Computed values

CH3CH2O adsorbed on Ir(111) precovered with 2.9 PF3 per nm², 1.03 nm² cell by rev-vdW-DF2 → shortest adsorbate-to-substrate O–Ir bond distance 2.15 angstrom, d_C–H of the adsorbed species 1.10 angstrom, d_C–C of the adsorbed species 1.51 angstrom, d_C–O of the adsorbed species 1.46 angstrom